formula & system & functional & remark & result \\
\hline
an O vacancy with added H near the interface of amorphous SiO2 on amorphous InGaZnO4 (model 2) & 5.7 Å into the amorphous SiO2 from interface 2 & HISS & one site in one model; the passivant doesn't stay bonded at the defect; its depth differs with its charge; the same calculation in HSE06 missed its lab check & transition level above valence band of amorphous InGaZnO4 (+3/+1) 2.23 eV \\
V_O–2H complex near the interface of a-Al$_{2}$O$_{3}$ on a-InGaZnO$_{4}$ & 6.6 Å from interface 2 on the amorphous InGaZnO$_{4}$ side & DFT-r2SCAN & one site in one model; one charge is only metastable; the glass itself may hold the carrier; the passivant doesn't stay bonded at the defect; a nearby site is lower; a lower state of another sort isn't counted; includes a wider rearrangement of the stack; an unsure charge correction; the same calculation in HSE06 missed its lab check & transition level above valence band of amorphous InGaZnO4 (+4/+2) 1.68 eV \\